[DFT-HSE06] gadolinium indate (space group P63cm), F-on-O substitution (F(O)) (site 4 of 4), 1/18 substitution (remark: doubtful): total spin moment ms of the cell = 42 μB, largest atomic spin magnetic moment = 6.844 μB
[DFT (LDA)] Mo3S3SeTe2 (space group Cm): CBM effective mass = 0.70 m_e
[rev-vdW-DF2] Al2Ga6S5Se2Te (space group Cm): density = 4.000 g/cc, mean nearest-neighbour (NN) spacing = 2.404 Å, cell parameter a = 32.70 Å, lattice parameter b = 3.713 Å, unit-cell edge length c = 6.401 Å, β angle of the conventional unit cell = 101.2 deg
[DFT-HSE06] Ga2Al2PSb3 (space group Pmm2): theoretical VBM–CBM gap = 0.82 eV
[BEEF-vdW] AlCo3Ga2 (space group P4/mmm), neutral Co vacancy defect (v(Co)) (next to 4 Al and 4 Ga), supercell size: 24 atoms: N(E) within ~0.4 eV of EF = 0.516 states/eV per atom, spin polarization P close to the Fermi level = 3.03 %, total spin moment ms of the cell = 1.185 μB, largest atomic spin magnetic moment = 0.329 μB
[DFT-r2SCAN] Hf5Ge4 (space group P63/mcm), neutral Hf vacancy (8-fold site), 36-atom cell, Ge-rich: formation energy E_f = 1.09 eV
[DFT (LDA)] B2Mn2Zr (space group I4/mmm): total magnetic moment per atom = 0.41 μ_B/atom
[GFN1-xTB (tight binding)] WSi5C6 (space group Pmm2): N(E) within ~0.4 eV of EF = 0.153 states/eV per atom
[evGW@r2SCAN] corundum-type indium sulphide: theoretical largest energy gap near the Fermi level = 1.569 eV, theoretical E_gap (HOMO-LUMO) = 1.569 eV [lab value: In2S3 (β, I41/amd): band gap 2.0 eV (direct)]
[SevenNet-0 (machine-learned potential)] WMoS3Se (space group Cm), neutral Se-on-S antisite (site 2 of 3), 36-atom cell, from the pure elements (remark: doubtful: it includes the strain energy of another functional's geometry): formation energy E_f = 0.43 eV
[EV93] Hf3S4Se4Ti, ultrathin sheet: IP = 5.47 eV
[DFT-r2SCAN] (010)-oriented Cs2NiPo2 surface (space group Immm), 8.4-Å-thick slab: surface energy σ = 0.31 J/m2